At the r2SCAN on r2SCAN+rVV10 geometries level, a surface Mo atom (bonded to 10 Mo, and to O of the adsorbate; 0.1 Å above the adsorbate-free surface's top heavy atom; one of 2 alike) beside intact adsorbed EtOH on bare Mo(110) (coverage 0.89 per nm²) shows a Bader atomic charge q(Mo) in the electronic ground state of 0.09 e and a q_Bader(Mo) with the core hole (hole charge included) of -0.33 e.